Q: What does transition-state theory on optB88-vdW//r²SCAN+rVV10 give for MoCl5 adsorbed on a full inhibitor layer of N,N-dimethylaniline (bound by PhNMe2 → C8H10N* + ½ H2; 2.0 per nm²), less one molecule per cell, on bare W(110) (1.48 nm² cell, gas at 10 Pa) (remark: not checked against measurements; with estimated vibrations)?
A: The log10 of the fractional coverage of physisorbed or chemisorbed intact molecules in equilibrium with the gas at 400 °C, not counting reactions is 0.0.

Q: What does transition-state theory on ωB97M-V//r²SCAN+rVV10 give for (3-aminopropyl)triethoxysilane adsorbed on amorphous HfO2 with 6.7 OH per nm² (1.19 nm² cell, gas at 10 Pa) (remark: not checked against measurements; one patch of a glass that a learned potential made)?
A: The log10 of the fractional coverage of physisorbed or chemisorbed intact molecules in equilibrium with the gas at 250 °C, not counting reactions is 0.0.